Computed values

Q: What does v2-sregTM give for a (010)-oriented surface of HgCsBrI2 (P2_1/m) (d_slab = 13.4 Å)?
A: The ionization energy is 6.18 eV.

Q: What does HSE06 hybrid DFT give for a neutral Ge vacancy (site 5 of 8) in Ge4Si (Cm) (50-atom cell)?
A: The computed gap between filled and empty levels is 0.000 eV.

Q: What does DD-PBE0 give for neutral interstitial sulfur in FeRbS2O8 (P-3) (36 atoms per supercell) (remark: not the ground state)?
A: The computed widest gap near the Fermi level is 3.153 eV, the computed gap between filled and empty levels is 3.153 eV, the net spin moment of the cell is 15 μB and the largest spin moment on one atom is 4.255 μB.

Task: estimate the r2SCAN meta-GGA result for Al substituting for Ge in Sr2Zn2GeSn (P-6m2) (1 in 4).
Answer: lattice constant a 4.494 Å, lattice constant c 9.167 Å, mean distance from the doped site to its 3 nearest neighbours 2.567 Å and change in volume per atom 1.179 %

Q: What does MS-B86bl give for a (100) slab of IrZrSi (thickness: approx. 13 Å)?
A: The work function is 4.69 eV.

Q: What does r2SCAN meta-GGA give for cubic Laves phase Co2Ti (remark: doubtful)?
A: The lattice constant a is 6.684 Å, the density is 7.372 g/cm³, the mean distance to the nearest neighbour is 2.499 Å and the mean distance from Co to its 6 nearest neighbours is 2.363 Å.
As measured, Co2Ti (Fd-3m) has a = 6.692 Å (MgCu2 type (C15)).

Q: What does HSE06 hybrid DFT give for a (001) slab of RuY3Ba (~13 Å thick, indexed on the ordered crystal's axes, outermost Ba replaced by Ca) (remark: doubtful)?
A: The work function is 2.95 eV.

Task: estimate the HSE06 hybrid DFT result for Al2Ga2Co3 (R-3m).
Answer: density of states within about 0.2 eV of the Fermi level 0.498 states/eV per atom

Q: What does r2SCAN+D3(BJ) give for a neutral rhodium vacancy defect (site 4 of 4) in In3Rh7 (P-1) (30 atoms per supercell)?
A: The density of states within about 0.4 eV of the Fermi level is 1.007 states/eV per atom.

Q: What does HISS+SOC give for GaZn2Ti3 (P4/mmm)?
A: The density of states within about 0.2 eV of the Fermi level is 0.622 states/eV per atom.

Task: estimate the SevenNet-l3i5 (machine-learned potential) result for Y4Mg6SiGe3 (P1).
Answer: volume 22.5 Å³ per atom

Q: What does r2SCAN+D3(BJ) give for the (001) surface of lacunar spinel V4GaSe8 (F-43m) (15.1 Å film)?
A: The density of states within about 0.2 eV of the Fermi level is 0.387 states/eV per atom, the spin polarisation near the Fermi level is 70.83 % and the largest spin moment on one atom is 1.873 μB.

Q: What does HSE06 hybrid DFT give for silicon replacing gold in Au2Nb (P6/mmm) (1/18 substitution)?
A: The density of states within about 0.4 eV of the Fermi level is 0.394 states/eV per atom.

Q: What does HSE06 hybrid DFT give for the (010) surface of Sr2GeNAs (P21/m) (3.9 Å film)?
A: The electron affinity is 2.53 eV.

Task: estimate the MS-B86bl result for neutral interstitial vanadium in TaW2VS8 (P3m1) (36 atoms per supercell).
Answer: density of states within about 0.4 eV of the Fermi level 0.429 states/eV per atom, spin polarisation near the Fermi level 2.65 %, net spin moment of the cell 7.585 μB and largest spin moment on one atom 2.794 μB

Q: What does DFT-LDA give for a neutral Al vacancy (next to 6 Al, 3 Cu, 2 Ni and 3 Pt) in PtNiCuAl3 (P3m1) (36-atom cell)?
A: The density of states within about 0.4 eV of the Fermi level is 0.256 states/eV per atom.